crystal, system, functional, remark, "E_t − E_v (0/-2), GaN [eV]"
Ga-on-Al substitution close to the Al₂O₃/GaN(0001) heterointerface, "4.9 Å into the amorphous Al2O3 from interface 2, the N face, (000-1), of GaN against Al2O3, at a site bonded to 5 O", HISS, one site in one model; one charge is only metastable; the glass itself may hold the carrier; includes a wider rearrangement of the stack; not converged with the cell's size; the same calculation in HSE06 missed its lab check, 4.80